Simulation summary

According to HSE06 (partly with r2SCAN force constants) + T-matrix and Boltzmann transport, interstitial W in C in Fd-3m (neutral, 1e20 defects/cm³) (remark: the same calculation in r2SCAN missed its lab check; from a small supercell, whose images affect the defect strongly) has a mean phonon-defect scattering rate (4 THz) of 44 ns⁻¹, a mean phonon-defect scattering rate (6 THz) of 1000 ns⁻¹, a mean phonon-defect scattering rate (8 THz) of 130 ns⁻¹, a mean phonon-defect scattering rate (12 THz) of 77 ns⁻¹, a mean phonon-defect scattering rate (16 THz) of 180 ns⁻¹ and a mean phonon-defect scattering rate (24 THz) of 170 ns⁻¹.
At the HSE06 (partly with r2SCAN force constants) + T-matrix and Boltzmann transport level, Zn-site vanadium in ZnInGaO4 in R3m, #160 (modeled as ordered, q = +3 defects at 1E20/cm³, no phonon scattering by electrons or holes) (remark: the same calculation in r2SCAN missed its lab check on dopants that give free carriers; the defect's scattering is probably a little low; the real, disordered material conducts heat much less well) shows a mean phonon-defect scattering rate (0.5 THz) of 0.12 ns⁻¹, a mean phonon-defect scattering rate (1 THz) of 2.1 ns⁻¹, a mean phonon-defect scattering rate (1.5 THz) of 16 ns⁻¹, a mean phonon-defect scattering rate (2 THz) of 130 ns⁻¹, a mean phonon-defect scattering rate (3 THz) of 85 ns⁻¹ and a mean phonon-defect scattering rate (4 THz) of 120 ns⁻¹.
At the r2SCAN + T-matrix and Boltzmann transport level, In on Ga's site in alpha-Ga2O3 in R-3c (neutral, 1e20 defects/cm³) (remark: this method missed its lab check) shows a mean phonon-defect scattering rate (1.5 THz) of 0.27 ns⁻¹, a mean phonon-defect scattering rate (2 THz) of 1.1 ns⁻¹, a mean phonon-defect scattering rate (3 THz) of 13 ns⁻¹, a mean phonon-defect scattering rate (4 THz) of 48 ns⁻¹, a mean phonon-defect scattering rate (6 THz) of 26 ns⁻¹ and a mean phonon-defect scattering rate (8 THz) of 43 ns⁻¹.
According to HSE06 (partly with r2SCAN force constants) + T-matrix and Boltzmann transport, Si-site Zr in zinc-blende GeSi (ordered cell, q = 0, Zr relaxed off-site, n_def = 1e20 cm⁻³) (remark: the same calculation in r2SCAN missed its lab check; from a small supercell, whose images affect the defect strongly; the real, disordered material conducts heat much less well) has a mean phonon-defect scattering rate (0.5 THz) of 0.056 ns⁻¹, a mean phonon-defect scattering rate (1 THz) of 1.1 ns⁻¹, a mean phonon-defect scattering rate (1.5 THz) of 8.9 ns⁻¹, a mean phonon-defect scattering rate (2 THz) of 130 ns⁻¹, a mean phonon-defect scattering rate (3 THz) of 140 ns⁻¹ and a mean phonon-defect scattering rate (4 THz) of 100 ns⁻¹.
At the r2SCAN + T-matrix and Boltzmann transport level, P on Hf's site in monoclinic HfO2 in P21/c (charge +1, P relaxed off the site, no free-carrier scattering, 1e20 defects/cm³) (remark: this method missed its lab check on dopants that give free carriers; the defect's scattering is probably a little low; the host's anharmonic force constants fit less well than usual) shows a mean phonon-defect scattering rate (1.5 THz) of 23 ns⁻¹, a mean phonon-defect scattering rate (2 THz) of 95 ns⁻¹, a mean phonon-defect scattering rate (3 THz) of 110 ns⁻¹, a mean phonon-defect scattering rate (4 THz) of 120 ns⁻¹, a mean phonon-defect scattering rate (6 THz) of 140 ns⁻¹ and a mean phonon-defect scattering rate (8 THz) of 180 ns⁻¹.
According to PBEsol (partly with r2SCAN force constants) + T-matrix and Boltzmann transport, interstitial W in GaAs (N_defect = 1E+20 cm-3, zero defect charge) (remark: the same calculation in r2SCAN missed its lab check; from a small supercell, whose images affect the defect strongly; the force constants are rough) has a mean phonon-defect scattering rate (0.5 THz) of 0.20 ns⁻¹, a mean phonon-defect scattering rate (1 THz) of 6.6 ns⁻¹, a mean phonon-defect scattering rate (1.5 THz) of 250 ns⁻¹, a mean phonon-defect scattering rate (2 THz) of 120 ns⁻¹, a mean phonon-defect scattering rate (3 THz) of 120 ns⁻¹ and a mean phonon-defect scattering rate (4 THz) of 31 ns⁻¹.
According to r2SCAN + T-matrix and Boltzmann transport, C-site Cr in zinc-blende SiC (q = +1, spin moment 3 μB, Cr relaxed off-site into an interstitial-vacancy-like configuration, defect density 1e20 cm⁻³, without phonon-carrier scattering) (remark: this method missed its lab check on dopants that give free carriers; the defect's scattering is probably a little low; leaves out scattering by the defect's spin or reorientation) has a mean phonon-defect scattering rate (2 THz) of 0.72 ns⁻¹, a mean phonon-defect scattering rate (3 THz) of 7.1 ns⁻¹, a mean phonon-defect scattering rate (4 THz) of 180 ns⁻¹, a mean phonon-defect scattering rate (6 THz) of 140 ns⁻¹, a mean phonon-defect scattering rate (8 THz) of 230 ns⁻¹ and a mean phonon-defect scattering rate (12 THz) of 150 ns⁻¹.
According to r2SCAN + T-matrix and Boltzmann transport, N on As's site in cubic BAs in F-43m (charge -1, 1 unpaired electron, N relaxed off the site, no free-carrier scattering, 1e20 defects/cm³) (remark: this method missed its lab check on dopants that give free carriers; leaves out scattering by the defect's spin or reorientation) has a mean phonon-defect scattering rate (1.5 THz) of 0.50 ns⁻¹, a mean phonon-defect scattering rate (2 THz) of 1.6 ns⁻¹, a mean phonon-defect scattering rate (3 THz) of 9.2 ns⁻¹, a mean phonon-defect scattering rate (4 THz) of 38 ns⁻¹, a mean phonon-defect scattering rate (6 THz) of 66 ns⁻¹ and a mean phonon-defect scattering rate (8 THz) of 79 ns⁻¹.
At the HSE06 (partly with r2SCAN force constants) + T-matrix and Boltzmann transport level, interstitial Mo in Si (N_defect = 1E+20 cm-3, zero defect charge) (remark: the same calculation in r2SCAN missed its lab check; from a small supercell, whose images affect the defect strongly) shows a mean phonon-defect scattering rate (1 THz) of 0.35 ns⁻¹, a mean phonon-defect scattering rate (1.5 THz) of 2.1 ns⁻¹, a mean phonon-defect scattering rate (2 THz) of 7.9 ns⁻¹, a mean phonon-defect scattering rate (3 THz) of 65 ns⁻¹, a mean phonon-defect scattering rate (4 THz) of 170 ns⁻¹ and a mean phonon-defect scattering rate (6 THz) of 190 ns⁻¹.
At the HSE06 (partly with r2SCAN force constants) + T-matrix and Boltzmann transport level, a substitutional S dopant in Ge (N_defect = 1E+20 cm-3, zero defect charge) (remark: the same calculation in r2SCAN missed its lab check; rough, as its electronic state depends on the k-points; the force constants are rough) shows a mean phonon-defect scattering rate (0.5 THz) of 0.20 ns⁻¹, a mean phonon-defect scattering rate (1 THz) of 4.1 ns⁻¹, a mean phonon-defect scattering rate (1.5 THz) of 35 ns⁻¹, a mean phonon-defect scattering rate (2 THz) of 89 ns⁻¹, a mean phonon-defect scattering rate (3 THz) of 38 ns⁻¹ and a mean phonon-defect scattering rate (4 THz) of 24 ns⁻¹.
At the PBEsol (partly with r2SCAN force constants) + T-matrix and Boltzmann transport level, Al-site Y in AlN (N_defect = 1E+20 cm-3, zero defect charge) (remark: the same calculation in r2SCAN missed its lab check) shows a mean phonon-defect scattering rate (2 THz) of 3.0 ns⁻¹, a mean phonon-defect scattering rate (3 THz) of 70 ns⁻¹, a mean phonon-defect scattering rate (4 THz) of 430 ns⁻¹, a mean phonon-defect scattering rate (6 THz) of 94 ns⁻¹, a mean phonon-defect scattering rate (8 THz) of 95 ns⁻¹ and a mean phonon-defect scattering rate (12 THz) of 61 ns⁻¹.
At the PBEsol (partly with r2SCAN force constants) + T-matrix and Boltzmann transport level, V_Al in B3 AlP (charge state -3, free-carrier scattering neglected, defect concentration 1 × 10²⁰ cm⁻³) (remark: the same calculation in r2SCAN missed its lab check on dopants that give free carriers; the defect's scattering is probably a little low; the change in the bonds probably reaches beyond the atoms calculated; a lower structure may have been missed; this charge state may not be the stable one) shows a mean phonon-defect scattering rate (1 THz) of 0.58 ns⁻¹, a mean phonon-defect scattering rate (1.5 THz) of 3.3 ns⁻¹, a mean phonon-defect scattering rate (2 THz) of 13 ns⁻¹, a mean phonon-defect scattering rate (3 THz) of 98 ns⁻¹, a mean phonon-defect scattering rate (4 THz) of 120 ns⁻¹ and a mean phonon-defect scattering rate (6 THz) of 130 ns⁻¹.
According to PBEsol (partly with r2SCAN force constants) + T-matrix and Boltzmann transport, Al on Ga's site in zinc-blende GaP in F-43m (neutral, 1e20 defects/cm³) (remark: the same calculation in r2SCAN missed its lab check) has a mean phonon-defect scattering rate (0.5 THz) of 0.0042 ns⁻¹, a mean phonon-defect scattering rate (1 THz) of 0.072 ns⁻¹, a mean phonon-defect scattering rate (1.5 THz) of 0.41 ns⁻¹, a mean phonon-defect scattering rate (2 THz) of 1.7 ns⁻¹ and a mean phonon-defect scattering rate (3 THz) of 23 ns⁻¹.
At the r2SCAN + T-matrix and Boltzmann transport level, Al-site Ni in sapphire (Al2O3) (charge state +1, free-carrier scattering neglected, defect concentration 1 × 10²⁰ cm⁻³) (remark: this method missed its lab check on dopants that give free carriers; the defect's scattering is probably a little low) shows a mean phonon-defect scattering rate (2 THz) of 0.20 ns⁻¹, a mean phonon-defect scattering rate (3 THz) of 1.2 ns⁻¹, a mean phonon-defect scattering rate (4 THz) of 4.3 ns⁻¹, a mean phonon-defect scattering rate (6 THz) of 35 ns⁻¹, a mean phonon-defect scattering rate (8 THz) of 60 ns⁻¹ and a mean phonon-defect scattering rate (12 THz) of 66 ns⁻¹.
According to HSE06 (partly with r2SCAN force constants) + T-matrix and Boltzmann transport, O-site As in ZnO (1 × 10²⁰ cm⁻³ neutral defects, each with 1 unpaired spin) (remark: the same calculation in r2SCAN missed its lab check; leaves out scattering by the defect's spin or reorientation) has a mean phonon-defect scattering rate (1.5 THz) of 58 ns⁻¹, a mean phonon-defect scattering rate (2 THz) of 220 ns⁻¹, a mean phonon-defect scattering rate (3 THz) of 83 ns⁻¹ and a mean phonon-defect scattering rate (4 THz) of 77 ns⁻¹.
According to HSE06 (partly with r2SCAN force constants) + T-matrix and Boltzmann transport, interstitial P in BN in F-43m (charge +3, no free-carrier scattering, 1e20 defects/cm³) (remark: the same calculation in r2SCAN missed its lab check on dopants that give free carriers; the defect's scattering is probably a little low; from a small supercell, whose images affect the defect strongly) has a mean phonon-defect scattering rate (3 THz) of 0.72 ns⁻¹, a mean phonon-defect scattering rate (4 THz) of 2.5 ns⁻¹, a mean phonon-defect scattering rate (6 THz) of 17 ns⁻¹, a mean phonon-defect scattering rate (8 THz) of 83 ns⁻¹, a mean phonon-defect scattering rate (12 THz) of 300 ns⁻¹ and a mean phonon-defect scattering rate (16 THz) of 220 ns⁻¹.
At the r2SCAN + T-matrix and Boltzmann transport level, B on Mg's site in MgO in Fm-3m (charge +1, B relaxed off the site, no free-carrier scattering, 1e20 defects/cm³) (remark: this method missed its lab check on dopants that give free carriers; the defect's scattering is probably a little low) shows a mean phonon-defect scattering rate (2 THz) of 1.1 ns⁻¹, a mean phonon-defect scattering rate (3 THz) of 5.3 ns⁻¹, a mean phonon-defect scattering rate (4 THz) of 16 ns⁻¹, a mean phonon-defect scattering rate (6 THz) of 150 ns⁻¹, a mean phonon-defect scattering rate (8 THz) of 150 ns⁻¹ and a mean phonon-defect scattering rate (12 THz) of 210 ns⁻¹.
According to PBEsol (partly with r2SCAN force constants) + T-matrix and Boltzmann transport, Sb-site N in AlSb (N_defect = 1E+20 cm-3, zero defect charge) (remark: the same calculation in r2SCAN missed its lab check) has a mean phonon-defect scattering rate (0.5 THz) of 0.076 ns⁻¹, a mean phonon-defect scattering rate (1 THz) of 1.8 ns⁻¹, a mean phonon-defect scattering rate (1.5 THz) of 22 ns⁻¹, a mean phonon-defect scattering rate (2 THz) of 100 ns⁻¹ and a mean phonon-defect scattering rate (3 THz) of 210 ns⁻¹.
According to HSE06 (partly with r2SCAN force constants) + T-matrix and Boltzmann transport, Sn on Ga's site in zinc-blende GaSb in F-43m (charge +1, no free-carrier scattering, 1e20 defects/cm³) (remark: the same calculation in r2SCAN missed its lab check on dopants that give free carriers; the defect's scattering is probably a little low) has a mean phonon-defect scattering rate (0.5 THz) of 0.013 ns⁻¹, a mean phonon-defect scattering rate (1 THz) of 0.36 ns⁻¹, a mean phonon-defect scattering rate (1.5 THz) of 9.8 ns⁻¹, a mean phonon-defect scattering rate (2 THz) of 21 ns⁻¹ and a mean phonon-defect scattering rate (3 THz) of 2.1 ns⁻¹.
According to HSE06 (partly with r2SCAN force constants) + T-matrix and Boltzmann transport, Si-site Mg in β-Si3N4 (charge state -2, free-carrier scattering neglected, defect concentration 1 × 10²⁰ cm⁻³) (remark: the same calculation in r2SCAN missed its lab check on dopants that give free carriers; the defect's scattering is probably a little low; this method makes the pure crystal's conductivity far too high) has a mean phonon-defect scattering rate (2 THz) of 0.66 ns⁻¹, a mean phonon-defect scattering rate (3 THz) of 8.9 ns⁻¹, a mean phonon-defect scattering rate (4 THz) of 14 ns⁻¹, a mean phonon-defect scattering rate (6 THz) of 140 ns⁻¹, a mean phonon-defect scattering rate (8 THz) of 170 ns⁻¹ and a mean phonon-defect scattering rate (12 THz) of 120 ns⁻¹.
According to PBEsol (partly with r2SCAN force constants) + T-matrix and Boltzmann transport, Er on In's site in bixbyite In2O3 in Ia-3 (C2-symmetric In site, neutral, 1e20 defects/cm³) (remark: the same calculation in r2SCAN missed its lab check) has a mean phonon-defect scattering rate (0.5 THz) of 0.0058 ns⁻¹, a mean phonon-defect scattering rate (1 THz) of 0.11 ns⁻¹, a mean phonon-defect scattering rate (1.5 THz) of 0.72 ns⁻¹, a mean phonon-defect scattering rate (2 THz) of 3.5 ns⁻¹, a mean phonon-defect scattering rate (3 THz) of 22 ns⁻¹ and a mean phonon-defect scattering rate (4 THz) of 22 ns⁻¹.
At the PBEsol (partly with r2SCAN force constants) + T-matrix and Boltzmann transport level, In-site Nb in InP (charge state +2, free-carrier scattering neglected, defect concentration 1 × 10²⁰ cm⁻³) (remark: the same calculation in r2SCAN missed its lab check on dopants that give free carriers; the defect's scattering is probably a little low; from a small supercell, whose images affect the defect strongly) shows a mean phonon-defect scattering rate (0.5 THz) of 0.11 ns⁻¹, a mean phonon-defect scattering rate (1 THz) of 3.7 ns⁻¹, a mean phonon-defect scattering rate (1.5 THz) of 44 ns⁻¹, a mean phonon-defect scattering rate (2 THz) of 70 ns⁻¹ and a mean phonon-defect scattering rate (3 THz) of 30 ns⁻¹.